Within PBEsol+D3, KRbCl2F2 [Cmcm] is found to have an energy of formation of -2.1 eV per atom.
ScVB4 [Immm] (on the lattice of ScTaB4) was studied in r²SCAN+SOC, where its density of states within about 0.2 eV of the Fermi level equals 0.214 states/eV per atom.
Ca₂ThS₄ [Cmmm] (-4.5% uniaxial strain along [001], other dimensions held) was studied in PBEsol, where its static permittivity equals 12.
Within r2SCAN, Pb₅Sn₂S₅Se₂ [R3m] (remark: doubtful: the gap is so narrow that the bands may be inverted) is found to have a mean electron mass of 0.13 electron masses.
Sm3CoSn [Pm-3m] (on the lattice of La3CoSn) was studied in PBEsol (remark: doubtful), where its mean distance to the nearest neighbour equals 2.820 Å and its mean distance from the Sm site to its 2 nearest neighbours equals 2.605 Å.
Within AFQMC, Li₂HOCl [P4mm] is found to have a cohesive energy of 3.807 eV/atom.
ScInS2 [R3m] was studied in TASK, where its mean electron mass equals 0.38 electron masses.
Within LDA, Ca₃AgGa₂ [P4/mmm] is found to have an energy of formation of -0.5 eV per atom.